monoclinic La₃RuSn(010) slab (space group #11), 10.9 Å film
functional: DFT-r2SCAN
remark: doubtful: it includes the strain energy of another functional's geometry
surface formation energy: 0.96 J/m^2

tetragonal SrMg₂SnSi(100) slab (space group #107), 6.9 Å film
functional: DFT-PBEsol
average DOS within approximately ±0.2 eV of the Fermi level: 0.579 states/eV per atom

rhombohedral yttrium scandate(101̄1) slab (space group #148), 4.5 Å film
functional: DFT-HSE06
surface formation energy: 1.45 J/m^2

TaRuCoPt (space group Pmmm), Zn substituting for Co, 1 in 8
functional: DFT-HSE06
average DOS within approximately ±0.4 eV of the Fermi level: 0.319 states/eV per atom

rhombohedral TiRu₄NiAl₂ (space group #166)
functional: HISS
average DOS within approximately ±0.4 eV of the Fermi level: 0.370 states/eV per atom

triclinic SnGe₆ (space group #2), neutral Sn vacancy (V_Sn), 28-atom cell
functional: DFT-PBEsol
average displacement of first-nearest-neighbor atoms away from the defect site: -0.575 Å
maximum change in position of a host atom: 1.038 Å

monoclinic YSc₂N₃ (space group #11)
functional: HISS
calculated smallest valence-to-conduction band gap at the same k-point: 1.518 eV
harmonic average of the effective mass of holes over crystal directions: 0.359 m₀

trigonal CsLiTeCl₆ (space group #149), neutral Cs self-interstitial (Csᵢ), 27-atom cell
functional: DFT-PBEsol
remark: doubtful: the moment doesn't fit the electron count, so bands are partly filled on this k-mesh
cell spin magnetic moment: 0.858 μ_B
maximum local spin moment: 0.107 μ_B

TaVPt2 (space group C2/m)
functional: SevenNet-0 (machine-learned potential)
transverse wave speed c_T in a polycrystalline solid: 1.388 km s⁻¹
θ_D from the mean sound velocity: 187.6 K

rhombohedral PtAg(101̄1) slab (space group #166), 9.6 Å film
functional: r²SCAN+SOC
calculated energy band gap: 0.00 eV

D03 Fe₃Ga, Sn-on-Fe substitution (Sn_Fe) (next to 4 Fe and 4 Ga), 1 in 24
functional: PBEsol+DMFT
largest local d moment surviving at long times in the paramagnet: 2.370 μ_B
largest instantaneous d-shell magnetic moment: 2.639 μ_B

monoclinic CsTaSBr₄(100) slab (space group #5), 11.3 Å film
functional: DFT-HSE06
calculated energy band gap: 3.08 eV